First-principles data

r²SCAN ΔSCF on r²SCAN+rVV10 geometries predicts that the bare a-HfO$_{2}$ surface (remark: its lab check passed, but had no case like this; one small patch, and a learned potential made the glass; its calibration, in a metal, may not carry over) has a binding energy E$_{b}$ of the 4f7/2 level of interior hafnium approximately 5 Å deep (with respect to the vacuum level, aligned to one measured peak) of 21.77 eV. HSE06 hybrid DFT predicts that N on O's site in amorphous InGaZnO4 (cooled at 270 K/ps) (mean over sites) (remark: a learned potential made the glass; not checked against measurements, and a related check on crystals missed; the RPA puts such levels lower in energy) has a transition level ε(+/-) measured down from the CBM of 0.86 eV. r²SCAN+rVV10 gives the etch step (*O)2(*S)SiF + HF(g) + HF(g) → (*O)2SiF2 + *SH + HF(g) (HF breaking the Si-S back bond, with a second HF as the proton's relay; S in place of one of the site's O neighbours) on SiO$_{2}$(101) surface in the α-cristobalite phase with a silanol number of 4.9 OH/nm² (single silanols) (in-plane cell area of 1.63 nm²) (remark: this method missed its lab check on barriers) an activation barrier relative to the adsorbed reactants of 1.25 eV, a TS energy relative to isolated reactants of 0.10 eV and a backward activation energy E$_{a}$,b (adsorbed products as reference) of 0.61 eV. harmonic transition-state theory on RPBE//rev-vdW-DF2 gives the reaction Ru(CH3)* → Ru* + CH3* on Ru(0001) a log10 k$_{fwd}$ (s⁻¹) at 200 °C of 3.1, a log10 k$_{fwd}$ (s⁻¹) at 300 °C of 4.6, a log10 k$_{fwd}$ (s⁻¹) at 400 °C of 5.7 and a log₁₀(k_−1/s⁻¹), reverse step, per site with θ = 1 for each reacting adsorbate, T = 300 °C of 8.2. transition-state theory on RPBE//r²SCAN+rVV10 gives the reaction N-H* + AlMe2(OiPr) → N-AlMe2* + iPrOH (first ligand exchange) on NH$_{2}$/NH-terminated β-Si$_{3}$N$_{4}$(0001) (6.0 and 6.0 nm⁻², respectively) (simulation cell of area 1.50 nm²) (remark: r2SCAN+rVV10 missed its lab check on barriers; the products lie above the transition state) a log10(k$_{f}$/s⁻¹) at 100 °C starting from the adsorbed pre-reaction complex of 1.3, a log10(k$_{f}$/s⁻¹) at 200 °C starting from the adsorbed pre-reaction complex of 3.7, a log10(k$_{f}$/s⁻¹) at 300 °C starting from the adsorbed pre-reaction complex of 5.3 and a log10(k$_{f}$/s⁻¹) at 400 °C starting from the adsorbed pre-reaction complex of 6.4. a collision-limit estimate on PBE0-D3(BJ) gives the gas-phase reaction InH3(SMe2) → InH3 + Me2S (remark: not checked against measurements) a log10 of the upper limit to the high-pressure-limit rate constant (s⁻¹) at 200 °C of 9.1, a log10 of the upper limit to the high-pressure-limit rate constant (s⁻¹) at 300 °C of 10.3 and a log10 of the upper limit to the high-pressure-limit rate constant (s⁻¹) at 400 °C of 11.2. harmonic transition-state theory on optB88-vdW//rev-vdW-DF2 gives the surface reaction CH$_{3}$CH(CH$_{2}$)CH$_{3}$* → CH$_{3}$C(CH$_{2}$)CH$_{3}$* + H* on the Al-terminated γ-TiAl(110) surface (remark: the same calculation in rev-vdW-DF2 missed its lab check on barriers) a log10 k$_{fwd}$ (s⁻¹) at 200 °C of 4.1, a log10 k$_{fwd}$ (s⁻¹) at 300 °C of 5.6, a log10 k$_{fwd}$ (s⁻¹) at 400 °C of 6.7 and a log₁₀(k_−1/s⁻¹), reverse step, per site with θ = 1 for each reacting adsorbate, T = 300 °C of 2.9. ωB97M-V/SMD//B3LYP-D4 with no outer waters gives aqueous [Zn(SO4)2(H2O)4]²⁻ (octahedral, singlet, ligand bound by 2 sulfuryl O; ligand, in any protonation state: sulfate) a Wiberg bond order from Zn to the ligand's sulfuryl O of 0.13, a lowest Zn–H2O bond order (Wiberg) of 0.10 and a largest Zn–O(water) Wiberg bond index of 0.11. RPBE ΔSCF on r²SCAN+rVV10 geometries predicts that a Cl atom (in ClSi; bonded to Si) of reacted SiH3Cl (split into ClSi (on Rh) and 3 × H (on Rh)) on bare Rh(111) (coverage 1.01 per nm²) (remark: its lab check passed, but had no case like this; other products may be lower) has a Cl 2p3/2 BE (vs. E$_{F}$, one-point calibration to experiment) of 199.17 eV. transition-state theory on r²SCAN+rVV10 predicts that SiH4 adsorbed on a-Al$_{2}$O$_{3}$ with a surface OH coverage of 7.2 per nm² (supercell area of 1.11 nm²) (remark: not checked against measurements; includes a surface proton's move; one patch of a glass that a learned potential made; the slab has a lower form) has an Arrhenius activation energy of molecular desorption at 250 °C of 0.33 eV, a log10(ν$_{des}$ / s⁻¹) for desorption of the intact molecule at 250 °C of 14.7, a log10 of the rate constant for non-dissociative desorption in s⁻¹ at 150 °C of 10.8, a log10 of the rate constant for non-dissociative desorption in s⁻¹ at 250 °C of 11.5, a log10 of the rate constant for non-dissociative desorption in s⁻¹ at 350 °C of 12.0 and a log10 of the rate constant for non-dissociative desorption in s⁻¹ at 450 °C of 12.3. ωB97X-D3(BJ) predicts that gaseous BuPO3H2⁻ (doublet, anion of: butylphosphonic acid) (remark: more diffuse functions might bind the anion more; the ion is at best metastable) has a ZPE of 4.258 eV. LAK + Boltzmann transport with a constant mean free path gives the iridium silicide Ir$_{3}$Si (I4/mcm, No. 140) (relaxed using the r2SCAN functional) (remark: the same calculation in r2SCAN missed its lab check; the mean Hall coefficient's sign depends on the scattering that is assumed) an ordinary low-field Hall coefficient R$_{H}$ for B ∥ a at 295 K (negative for electrons) of 1.74 ×10⁻¹⁰ m³/C, an initial slope dρ_H/dB of the ordinary Hall resistivity at 295 K for B ∥ c (negative if electron-like) of 3.75 ×10⁻¹⁰ m³/C and an ordinary Hall effect (OHE) coefficient averaged over orientations at 295 K (weak field, negative for electrons) of 2.41 ×10⁻¹⁰ m³/C. CCSD(T)//ωB97X-D3(BJ) predicts that the gas-phase dissociative electron attachment e⁻ + SnMe2(OMe) → SnMe(OMe) + CH3⁻ (remark: not checked against measurements) has a reaction threshold energy from thermochemistry at 0 K of 1.15 eV. rev-vdW-DF2 gives the reaction CCHC(C)O* + O* → CCC(C)O* + OH* on the Mo(321) surface a C-H separation at the saddle point for the dissociating bond of 1.51 Å, a r(H···O) of the newly forming bond in the transition structure of 1.13 Å, a magnitude of the TS imaginary frequency with the slab atoms held fixed of 1144 1/cm, a Q$_{ads}$^TS (Bader, net) of -3.14 e and a change in forward activation energy on including zero-point energy of -0.13 eV. DD-PBE0 gives fluorine substituting for oxygen in amorphous indium gallium zinc oxide (In:Ga:Zn = 1:4:1) (at an O site with original Ga–O bond lengths of 1.81, 1.93 and 1.94 Å, E$_{F}$ at the CBM, referenced to ½F$_{2}$ and ½O$_{2}$) (remark: a learned potential made the glass; not checked against measurements; one site in one model) a formation energy in charge state +1 of 0.21 eV. harmonic transition-state theory on RPBE//rev-vdW-DF2 predicts that the elementary step CH$_{3}$CH$_{2}$CH$_{3}$* → CH$_{3}$CH$_{2}$CH$_{2}$* + H* at the N/Ti-terminated (100) surface of TiN (remark: the reactant is unbound in this method, so this means little) has a log10 k$_{fwd}$ (s⁻¹) at 200 °C of -5.6, a log10 k$_{fwd}$ (s⁻¹) at 300 °C of -2.6 and a log10 k$_{fwd}$ (s⁻¹) at 400 °C of -0.5. r2SCAN meta-GGA gives silicon at the coincidence-lattice interface of aluminum (111) with the titanium-terminated (111) face of TiN (solute coverage 1 atom per 0.90 nm², 13:12 coincidence cell, 16.1° rotation, TiN strained -1.7% and -1.7%) (remark: this method missed its lab check; an idealized interface, with no sites tried inside the TiN; the fracture surfaces are metastable; the conductor would break within itself first) a change in ideal work of separation per segregant atom, Rice-Wang thermodynamic model, segregant on the Al fracture surface (negative if embrittling) of 0.38 eV and a change in work of separation per unit area (solute on the Al fracture surface) of 0.07 J/m². r²SCAN+rVV10 gives GaEt3 adsorbed on bare RuAl(110) (coverage 1.00 per nm², intact) (remark: this method missed its lab check; partly dissociated, with a bond stretched by over 18%; at best metastable, as a reacted form is lower in r2SCAN+rVV10) a binding energy to the surface (negative if bound) of -2.44 eV. B2GP-PLYP-D3(BJ)//ωB97X-D3(BJ) predicts that the loss of I⁻ from BBrI$_{2}$ on gas-phase electron attachment to leave neutral BBrI (remark: not checked against measurements) has a reaction threshold energy from thermochemistry at 0 K of 0.44 eV. r²SCAN+rVV10 gives the reaction Zr* + F* + HI(g) → ZrI* + HF(g) at a top Zr atom (originally bonded to 6 F) on β-ZrF$_{4}$ (100) surface (cell area 1.54 nm²) (remark: not checked against measurements) a reaction energy for uptake of the ligand of 0.37 eV. r2SCAN meta-GGA predicts that near-interface O vacancy in Al$_{2}$O$_{3}$/Al$_{0.25}$Ga$_{0.75}$N(0001) (amorphous Al$_{2}$O$_{3}$ on Al$_{0.25}$Ga$_{0.75}$N(0001) (Ga face), interface no. 1, 0.8 Å from the interface into the Al$_{2}$O$_{3}$) (remark: one site in one model; a nearby site is lower; a lower state of another sort isn't counted; a lower structure may be missing; the same calculation in HSE06 missed its lab check) has an E(+2/0) − E$_{V}$, with E$_{V}$ of Al$_{0.25}$Ga$_{0.75}$N of 1.75 eV. r²SCAN+rVV10 gives BCl$_{3}$/fluorinated β-Ga$_{2}$O$_{3}$(010) (F_t 2.9 nm⁻², F_br 8.7 nm⁻²) (non-dissociative adsorption, θ = 0.73 nm⁻²) (remark: not checked against measurements; the surface is metastable, as it has a lower form) a binding energy to the surface (negative if bound) of -1.56 eV. LDA on r²SCAN geometries gives the inclusion of four hexagonally stacked layers on (111) in Cu (Fm-3m) (both faces together) (remark: not checked against measurements) a planar fault energy of 106 mJ/m². PBEsol ΔSCF on r²SCAN geometries predicts that As$_{\mathrm{N}}$ in GaN (gallium(III) nitride) (charge 0, atom: N with 4 Ga at 1.96 Å, 5.2 Å from the defect) (remark: such values missed their lab check) has a N 1s core-level shift relative to the perfect crystal of 0.03 eV. harmonic transition-state theory on r²SCAN+rVV10//rev-vdW-DF2 gives the reaction IrCl3* + BH2* → IrCl2* + BH2Cl* on Ir(111) (remark: the same calculation in rev-vdW-DF2 missed its lab check on barriers; a bond is so stretched that an adsorbate may be little more than its pieces; only an estimate, as no saddle converged; further bonds break past the saddle) a log₁₀(k_−1/s⁻¹), reverse step, per site with θ = 1 for each reacting adsorbate, T = 300 °C of 6.7. HSE06 hybrid DFT gives freestanding monolayer h-BN with Al substituted at the N site (remark: a further charge may be stable) a stable charge state at midgap Fermi level of 0.00 e, an upper end of the range of stable charges of 1 e and a q$_{min}$ (stable charge states) of -1 e. harmonic transition-state theory on RPBE//rev-vdW-DF2 gives the reaction Al(N(CH3)2)* + H* → Al* + HN(CH3)2* on Al-terminated θ-CuAl2(001) (remark: the saddle is only one stage's, and another may be higher; DFT didn't follow the whole path) a log10 of the forward rate constant in site⁻¹ s⁻¹ at 200 °C and unit coverages of 3.6, a log10 of the forward rate constant in site⁻¹ s⁻¹ at 300 °C and unit coverages of 5.4, a log10 of the forward rate constant in site⁻¹ s⁻¹ at 400 °C and unit coverages of 6.7 and a log₁₀(k_−1/s⁻¹), reverse step, per site with θ = 1 for each reacting adsorbate, T = 300 °C of 4.2. rev-vdW-DF2 predicts that CH$_{3}$CHC(ads) on nitrogen-terminated ε-TaN(10-11) has a shortest C–Ta bond length between adsorbate and surface of 2.15 Å, a maximum C–C bond distance in the adsorbate of 1.50 Å and an intramolecular C–H bond length of the adsorbed species of 1.10 Å. r²SCAN+rVV10 gives one H2O molecule in BPSG dielectric containing three boron and two phosphorus atoms per 14 silicon atoms (represented by Si$_{28}$B$_{6}$P$_{4}$O$_{75}$) (at rest in the deepest energy well of a single cell, centered 1.99 Å from the closest atom of the undisturbed matrix, with a closest contact of 1.54 Å between H and O) (remark: the glass is a bond-switching model) an ω$_{harm}$ of the guest (highest mode, fixed host) of 3590 1/cm, a 2nd highest harmonic vibrational wavenumber of the guest in the rigid glass of 2740 1/cm, a harmonic wavenumber ν̃ of the 3rd highest guest mode in a rigid glass matrix of 1600 1/cm, a 4th highest harmonic vibrational wavenumber of the guest in the rigid glass of 1140 1/cm, a 5th highest harmonic vibrational wavenumber of the guest in the rigid glass of 980 1/cm and a 6th highest harmonic vibrational wavenumber of the guest in the rigid glass of 610 1/cm. HSE06 on r²SCAN+rVV10 geometries predicts that centrosymmetric orthorhombic (Pbcn) HfO$_{2}$ with Ni dopants on 6.25% of the metal sites and dopant-compensating vacancies on 3.12% of the O sites (zero external stress, random alloy modelled by one Hf$_{30}$Ni$_{2}$O$_{62}$ SQS) (remark: not checked against measurements) has a HOMO offset relative to the polar orthorhombic Pca2_1 phase, with levels aligned at the anions of 0.04 eV and an anion-aligned conduction band edge, with the polar Pca21 phase's conduction band edge as zero of -0.11 eV. r²SCAN+rVV10//rev-vdW-DF2 predicts that the elementary step AlH$_{2}$(CH$_{2}$CHCH$_{2}$)* → AlH(CH$_{2}$CHCH$_{2}$)* + H* at the Al/Ir-terminated (110) surface of IrAl (remark: the same calculation in rev-vdW-DF2 missed its lab check) has a TS energy vs. gas-phase reactant of -4.12 eV. LAK on r²SCAN geometries gives a Ga atom (bonded to 4 O at 1.81 to 1.93 Å) in amorphous In-Ga-Zn oxide (In:Ga:Zn = 3:1:2) (defect-free, quenched sample 3) (remark: such values missed their lab check; a learned potential made the glass; the sign means little, as η is near 1) a C_Q(⁷¹Ga) of -14.3 MHz.